## TiN(111), with a full layer of O in the places of the next N, and H on one O in three, carrying the product of O-H* + Ru(acac)2(CO)2 → O-Ru(acac)(CO)2* + Hacac, H2 adsorbed, A = 1.62 nm², P = 10 Pa
transition-state theory on r2SCAN+rVV10 results
remark: not checked against measurements; the precursor's own reaction is doubtful
log10 of the equilibrium fractional coverage of the molecular (non-dissociated) precursor state at 250 °C, ignoring its reactions: -7.7

## bare Ru(0001), reaction [C8H17S]* + RuO4 → [C8H17S]ORuO3* at a full inhibitor layer of 1-octanethiol (bound by OctSH → C8H17S* + ½ H2; 5.7 per nm²), 1.57 nm² cell, gas at 10 Pa
transition-state theory on optB88-vdW//r2SCAN+rVV10 results
remark: not checked against measurements; from a constrained structure, not a true saddle; other bonds change too; the adsorbed precursor is ionized, so this holds only at about one per cell; the top may be a constrained point on the way into the layer; with estimated vibrations
log₁₀ of the net reaction rate per surface site (s⁻¹) at 150 °C, side reactions ignored: -6.1
log₁₀ of the net reaction rate per surface site (s⁻¹) at 250 °C, side reactions ignored: -4.8
log₁₀ of the net reaction rate per surface site (s⁻¹) at 350 °C, side reactions ignored: -3.9

## (2×1) oxygen-covered W(110) surface (½ ML in threefold sites), reaction MoO2Cl2 → MoO2Cl* + Cl*, slab cell with a surface area of 1.13 nm²
RPBE//r2SCAN+rVV10 results
remark: not checked against measurements; a structure isn't fully relaxed; other bonds change too
ΔE_r for forming the adsorbed products from the non-interacting reactants, with the surface annealed: -0.59 eV

## a-HfO2 (6.7 OH/nm²), reaction [C3H7O]* + Hf(NMe2)4 → NMe2* + [C3H7O]Hf(NMe2)3 (Hf(NMe2)4 = tetrakis(dimethylamido)hafnium) at a full inhibitor layer of isopropanol (bound by iPrOH + OH* → C3H7O* + H2O; 5.0 per nm²), less one molecule per cell,, slab cell with a surface area of 1.19 nm²
r2SCAN+rVV10 results
remark: not checked against measurements; one patch of a glass that a learned potential made
ΔE, separated reactants → adsorbed products: -0.17 eV
reaction energy including product desorption, relative to the separated reactants: 0.50 eV

## SiO2 (amorphous, dried, strained exposed Si, 1.4 free OH/nm²), reaction [C6H5N]H* + Hf(NMe2)4 → [C6H5N]Hf(NMe2)3* + HNMe2 (Hf(NMe2)4 = tetrakis(dimethylamido)hafnium) at a full inhibitor layer of aniline (bound by aniline → C6H6N* + H*; 1.4 per nm²), A = 1.45 nm², P = 10 Pa
transition-state theory on optB88-vdW//r2SCAN+rVV10 results
remark: not checked against measurements; a higher saddle may lie on the way; an unconfirmed saddle; one patch of a glass that a learned potential made; the slab has a lower form; with estimated vibrations
log10 of the surface reaction rate constant relative to the adsorbed state, k in s⁻¹, T = 250 °C: -1.4

## bare (111) face of copper, reaction CoCp(CO)2 → Co(CO)2* + C5H5* (CoCp(CO)2 = dicarbonyl(cyclopentadienyl)cobalt), slab cell with a surface area of 0.88 nm²
RPBE//r2SCAN+rVV10 results
remark: r2SCAN+rVV10 missed its lab check on barriers; a lower path may exist; a structure isn't fully relaxed; its electronic state is in doubt; the path was followed in a higher electronic state; the saddle may be that of another motion
activation barrier from the adsorbed state: 0.67 eV
apparent barrier (transition state vs. separated reactants): 1.34 eV

## bare (110) face of molybdenum, bis(ethylbenzene)molybdenum adsorbed on a full inhibitor layer of butylphosphonic acid (bound by BuPO3H2 → PC4H10O3* + ½ H2; 5.9 per nm²), less one molecule per cell,, A = 1.54 nm², P = 10 Pa
transition-state theory on r2SCAN+rVV10 results
remark: not checked against measurements; the reference layer relaxed to a lower form; with estimated vibrations
log10 of the equilibrium fractional coverage of the molecular (non-dissociated) precursor state at 250 °C, ignoring its reactions: -9.5